Simulation summary

Task: estimate the B3PW91 result for orthorhombic NbTaSbO7F (No. 38) (remark: doubtful: it includes the strain energy of another functional's geometry).
Answer: energy of mixing from Nb2SbO7F and Ta2SbO7F in the Cmmm structure 0.050 meV/atom